First-principles data

| crystal | theory | internal N-H bond length of the adsorbate [angstrom] |
|---|---|---|
| Hf(NH)F2 adsorbed on Hf/N-terminated HfN(100) | rev-vdW-DF2 | 1.02 |